Within r2SCAN+rVV10, Mn3CrSe8 (space group R-3m, #166) is found to have a heat of formation of -0.7 eV per atom.

Sc12Co5Bi (space group Immm, #71) was studied in r²SCAN, where its heat of formation equals -0.3 eV per atom.

Within r2SCAN+rVV10, LaAcCuSe4 (space group P21/m, #11) is found to have a heat of formation of -1.8 eV per atom.

Rb2TlAg2Br7 (space group I4/mmm) was studied in r2SCAN+rVV10, where its heat of formation equals -1.0 eV per atom.

Pr3Fe5O12 garnet was studied in r2SCAN+U, where its heat of formation equals -2.5 eV per atom.

NiPdAs (space group P4/nmm, #129) was studied in r²SCAN, where its heat of formation equals -0.3 eV per atom.

USiPO (space group Pmc21) was studied in r²SCAN, where its heat of formation equals -1.4 eV per atom.

BaCa3Pt (space group Pmn21, #31) was studied in r2SCAN+rVV10, where its heat of formation equals -0.4 eV per atom.

NpIr5P2 (space group Immm, #71) was studied in r²SCAN, where its heat of formation equals -0.7 eV per atom.

Tl3BeCl5 (space group I4/mcm) was studied in r2SCAN+rVV10, where its heat of formation equals -1.4 eV per atom.

Mg3Rh4Ge (space group R-3m, #166) was studied in r²SCAN, where its heat of formation equals -0.6 eV per atom.

Within r2SCAN+rVV10, KMgHgCl5 (space group C2/c, #15) is found to have a heat of formation of -1.7 eV per atom.

Within r²SCAN, TlEuOs2O8 (space group C2/c, #15) is found to have a heat of formation of -1.6 eV per atom.

Within r²SCAN, Ra2YbSnO6 (space group Fm-3m, #225) is found to have a heat of formation of -2.6 eV per atom.

ordered NbW0.25Mo0.75 (space group P4/mmm, #123) was studied in r²SCAN, where its heat of formation equals -0.1 eV per atom.

Within r²SCAN, Eu5(BO3)3Cl (space group C2221, #20) is found to have a heat of formation of -3.0 eV per atom.